Simulation summary

* InAgBa2O4 [P4/mmm]: r²SCAN distance to the next valence band 0.33 eV
* AgBiO5Se [C2/c]: r²SCAN distance to the next valence band 0.85 eV
* BaTlClF4 [C2/m]: r²SCAN distance to the next valence band 0.15 eV
* Ga6Ba5H2 [P-3c1]: r²SCAN distance to the next valence band 0.21 eV
* Rb2GeB4O9 [P21]: r²SCAN distance to the next valence band 0.00 eV
* Ga2Na2GeO6 [C2/m]: r²SCAN distance to the next valence band 0.17 eV
* KAc2TaO6 [C2/m]: r²SCAN distance to the next valence band 0.01 eV
* HfGeS3 [Pnma]: r²SCAN+rVV10 distance to the next valence band 0.00 eV
* Pa3Tl4SbO12 [Im-3m]: r²SCAN distance to the next valence band 0.00 eV
* HfLi2Se2S [Immm]: r²SCAN distance to the next valence band 0.09 eV
* TaBr2F2 [Immm]: r²SCAN+rVV10 distance to the next valence band 1.34 eV
* C10H8N4O2 [P-1]: r²SCAN+rVV10 distance to the next valence band 0.00 eV
* CuSrKH4 [P21/m]: r²SCAN distance to the next valence band 0.01 eV
* BiYO2Se [P21/m]: r²SCAN distance to the next valence band 0.13 eV
* InYSe3 [P21/m]: r²SCAN+rVV10 distance to the next valence band 0.19 eV
* Al3Na7O8 [P-1]: r²SCAN distance to the next valence band 0.00 eV
* Sn5Ni5Nb4 [I-4]: r²SCAN distance to the next valence band 0.10 eV
* AcCsO2 [P63/mmc]: r²SCAN distance to the next valence band 0.00 eV
* Au5Rb4Fr [P4/mmm]: r²SCAN distance to the next valence band 0.52 eV
* YS2H [P21/m]: r²SCAN distance to the next valence band 0.11 eV
* K2RbIF8 [I-4m2]: r²SCAN distance to the next valence band 0.74 eV
* KPN2 [I-42d]: r²SCAN distance to the next valence band 0.00 eV
* Ni3Tl2Se4 [Fmmm]: r²SCAN distance to the next valence band 0.33 eV
* BaPdP2O8 [C2/m]: r²SCAN distance to the next valence band 0.58 eV